{"compound": "CoPt2", "space_group": "I41/amd", "system": "(110)-oriented surface, 4.0 Å thick film", "method": "PBEsol+SOC", "E_vac − E_F [eV]": 4.99}
{"compound": "cubic Hf3N4", "space_group": "I-43d", "system": "Rh substituting for Hf, 1 in 12", "method": "HSE", "substitution energy [eV]": 7.14}
{"compound": "In2GaAl4P7", "space_group": "Imm2", "system": "Pb_In, sublattice concentration 1/4", "method": "GGA-PBEsol", "substitution energy [eV]": 1.64}
{"compound": "wurtzite-derived beryllium silicon nitride", "system": "Sb_Be, sublattice concentration 1/8", "method": "MVS", "cell spin magnetic moment [μ_B]": 1}
{"compound": "Zr3Zn4Se", "space_group": "I4/mcm", "system": "N_Se, sublattice concentration 1/4", "method": "HSE", "electronic density of states near the Fermi level (within about 0.4 eV) [states/eV per atom]": 0.386}
{"compound": "TiNb3CN3", "space_group": "R3m", "system": "(11-20)-oriented surface, 6.2 Å thick film", "method": "HSE", "remark": "doubtful: it includes the strain energy of another functional's geometry", "surface energy γ [J m-2]": 2.67}
{"compound": "Au4Sn3", "space_group": "I-43d", "system": "Sb_Sn, sublattice concentration 1/12", "method": "PBEsol+D3(BJ)", "remark": "doubtful: it includes the strain energy of another functional's geometry", "substitution energy [eV]": 0.47}
{"compound": "Cu4Al", "space_group": "P-3m1", "system": "(10-11) surface, 9.0 Å film", "method": "GGA-PBEsol", "E_vac − E_F [eV]": 4.54}
{"compound": "SrAu5Zn", "space_group": "I-4m2", "system": "(100) surface, 3.6 Å film", "method": "GGA-PBEsol", "surface energy γ [J m-2]": 1.08}
{"compound": "IrGaS", "space_group": "Pmn21", "method": "DD-PBE0", "theoretical widest band gap in the vicinity of the Fermi level [eV]": 0.976, "theoretical electronic gap between occupied and empty levels [eV]": 0.976}
{"compound": "Fe3Ni2", "space_group": "Pmna", "system": "(100)-oriented surface, 6.0 Å thick film", "method": "r²SCAN", "electronic density of states near the Fermi level (within about 0.2 eV) [states/eV per atom]": 0.943, "DOS spin polarization near E_F [%]": -72.06, "max. atomic spin moment m_s [μ_B]": 2.955}
{"compound": "Ca4Pd3AuAl4Ge4", "space_group": "R3m", "method": "GGA-PBEsol", "heat of formation [eV/atom]": -0.61}
{"compound": "La3Rh2AgIn3", "space_group": "P-62m", "system": "(10-10) surface, 13.1 Å film", "method": "r²SCAN", "⟨d_NN⟩ [Å]": 2.868, "geometric slab thickness excluding atomic radii [Å]": 11.98, "separation of the closest pair of atoms [Å]": 2.727}
{"compound": "Mg2HfSnO6", "space_group": "R3", "system": "V_Hf^0, 40 atoms per supercell", "method": "r²SCAN", "cell spin magnetic moment [μ_B]": 4, "max. atomic spin moment m_s [μ_B]": 0.734}
{"compound": "α-chromium", "system": "substitutional vanadium, sublattice concentration 1/32", "method": "r²SCAN+rVV10", "substitution energy [eV]": -0.36}
{"compound": "SiS", "space_group": "Cmc21", "system": "sheet, 2 layers", "method": "HISS", "theoretical E_g^dir [eV]": 1.215}